gas-phase reaction GeH3(vinyl) → GeH3 + vinyl | ωB97M-V//PBE0-D3(BJ) (remark: not checked against measurements) | bond dissociation enthalpy (BDE) at 298 K: 354.3 kJ mol⁻¹ | reaction free energy at 298 K and 1 bar: 305 kJ mol⁻¹ | reaction free energy at 500 K and 1 bar: 272 kJ mol⁻¹ | reaction free energy at 700 K and 1 bar: 239 kJ mol⁻¹
gas-phase reaction MoCl5(NEt2) → MoCl5 + NEt2 | ωB97M(2)//PBE0-D3(BJ) (remark: not checked against measurements) | bond dissociation enthalpy (BDE) at 298 K: 153.3 kJ mol⁻¹
gas-phase reaction W(NtBu)2(NH2)2 → W(NtBu)2(NH2) + NH2 | ωB97M(2)//PBE0-D3(BJ) (remark: not checked against measurements) | bond dissociation enthalpy (BDE) at 298 K: 401.3 kJ mol⁻¹
gas-phase reaction In(iPrCp) → In + iPrCp | r2SCAN-D4//PBE0-D3(BJ) (remark: not checked against measurements; spin-orbit coupling is treated only roughly) | bond dissociation enthalpy (BDE) at 298 K: 290.9 kJ mol⁻¹
the gas-phase reaction GeH2(NMe2)2 → GeH(NMe2)2 + H | PBE0-D3(BJ) | bond dissociation enthalpy (BDE) at 298 K: 320.9 kJ mol⁻¹ | entropy of reaction, ΔS_rxn (T = 298 K, P = 1 bar): 126 J/(mol K)
gas-phase reaction Ni(CO)2 → Ni(CO) + CO | PBE0-D3(BJ) (remark: this method missed its lab check) | bond dissociation enthalpy (BDE) at 298 K: 189.9 kJ mol⁻¹ | entropy of reaction, ΔS_rxn (T = 298 K, P = 1 bar): 132 J/(mol K)
gas-phase reaction ZrF2Cl2 → ZrFCl2 + F | ωB97M(2)//PBE0-D3(BJ) (remark: not checked against measurements) | bond dissociation enthalpy (BDE) at 298 K: 634.0 kJ mol⁻¹
gas-phase reaction AsI → As + I | ωB97M-V//PBE0-D3(BJ) | bond dissociation enthalpy (BDE) at 298 K: 189.8 kJ mol⁻¹ | reaction free energy at 298 K and 1 bar: 163 kJ mol⁻¹ | reaction free energy at 500 K and 1 bar: 145 kJ mol⁻¹ | reaction free energy at 700 K and 1 bar: 127 kJ mol⁻¹
gas-phase reaction SbCl3(NH2Me) → SbCl3 + MeNH2 | ωB97M(2)//PBE0-D3(BJ) (remark: not checked against measurements) | bond dissociation enthalpy (BDE) at 298 K: 51.2 kJ mol⁻¹
gas-phase reaction Cu(EtCp) → Cu + EtCp | r2SCAN-D4//PBE0-D3(BJ) (remark: not checked against measurements) | bond dissociation enthalpy (BDE) at 298 K: 205.3 kJ mol⁻¹
gas-phase reaction TeH(CF3) → TeH + CF3 | PBE0-D3(BJ) (remark: spin-orbit coupling is treated only roughly) | bond dissociation enthalpy (BDE) at 298 K: 203.1 kJ mol⁻¹ | entropy of reaction, ΔS_rxn (T = 298 K, P = 1 bar): 144 J/(mol K)
the gas-phase reaction ZrBr2 → ZrBr + Br | r2SCAN-D4//PBE0-D3(BJ) (remark: not checked against measurements; a ground state's spin is unsure; spin-orbit coupling is treated only roughly) | bond dissociation enthalpy (BDE) at 298 K: 448.3 kJ mol⁻¹
the gas-phase reaction TiCp2Br2 → TiCp2Br + Br | ωB97M-V//PBE0-D3(BJ) (remark: unsure, as CCSD(T) disagrees) | bond dissociation enthalpy (BDE) at 298 K: 214.6 kJ mol⁻¹ | reaction free energy at 298 K and 1 bar: 170 kJ mol⁻¹ | reaction free energy at 500 K and 1 bar: 140 kJ mol⁻¹ | reaction free energy at 700 K and 1 bar: 109 kJ mol⁻¹
gas-phase reaction Hf(OEt)4 → Hf(OEt)3 + OEt | CCSD(T)//PBE0-D3(BJ) (remark: not checked against measurements) | bond dissociation enthalpy (BDE) at 298 K: 499.3 kJ mol⁻¹
gas-phase reaction Si(OH)2 → Si(OH) + OH | ωB97M(2)//PBE0-D3(BJ) (remark: not checked against measurements) | bond dissociation enthalpy (BDE) at 298 K: 529.7 kJ mol⁻¹
gas-phase reaction V(NtBu)I3 → V(NtBu)I2 + I | CCSD(T)//PBE0-D3(BJ) (remark: the program warned about an electronic state) | bond dissociation enthalpy (BDE) at 298 K: 221.8 kJ mol⁻¹
gas-phase reaction ZrCp(OEt)3 → ZrCp(OEt)2 + OEt | PBE0-D3(BJ) (remark: not checked against measurements) | bond dissociation enthalpy (BDE) at 298 K: 424.0 kJ mol⁻¹ | entropy of reaction, ΔS_rxn (T = 298 K, P = 1 bar): 195 J/(mol K)
gas-phase reaction PH3 → PH2 + H | ωB97M(2)//PBE0-D3(BJ) | bond dissociation enthalpy (BDE) at 298 K: 346.1 kJ mol⁻¹
gas-phase reaction GeH2(NH3) → GeH2 + NH3 | r2SCAN-D4//PBE0-D3(BJ) (remark: not checked against measurements) | bond dissociation enthalpy (BDE) at 298 K: 104.3 kJ mol⁻¹
gas-phase reaction RuCp(SiH3)(CO)2 → RuCp(CO)2 + SiH3 | ωB97M(2)//PBE0-D3(BJ) (remark: not checked against measurements) | bond dissociation enthalpy (BDE) at 298 K: 322.9 kJ mol⁻¹
gas-phase reaction Bi(SMe)3 → Bi(SMe)2 + SMe | PBE0-D3(BJ) (remark: not checked against measurements) | bond dissociation enthalpy (BDE) at 298 K: 210.7 kJ mol⁻¹ | entropy of reaction, ΔS_rxn (T = 298 K, P = 1 bar): 167 J/(mol K)
gas-phase reaction NbCl3 → NbCl2 + Cl | r2SCAN-D4//PBE0-D3(BJ) (remark: not checked against measurements) | bond dissociation enthalpy (BDE) at 298 K: 426.9 kJ mol⁻¹
gas-phase reaction CoCl2(CO) → CoCl2 + CO | CCSD(T)//PBE0-D3(BJ) (remark: a ground state's spin is unsure; the program warned about an electronic state) | bond dissociation enthalpy (BDE) at 298 K: 36.0 kJ mol⁻¹
gas-phase reaction TaO(OiPr)3 → TaO(OiPr)2 + OiPr | r2SCAN-D4//PBE0-D3(BJ) (remark: not checked against measurements) | bond dissociation enthalpy (BDE) at 298 K: 474.7 kJ mol⁻¹